[ωB97M-V//r²SCAN+rVV10] adsorbed MoO2Cl2 on amorphous InGaZnO4 at an OH coverage of 6.9 groups per nm², adsorbed without dissociation, 0.86/nm² (remark: not checked against measurements; partly dissociated, with a bond stretched by over 18%; one small patch, and a learned potential made the glass; the surface is metastable, as it has a lower form; at best metastable, as a reacted form is lower in r2SCAN+rVV10; a bond of the surface opens): adsorption energy (negative if bound) = -1.79 eV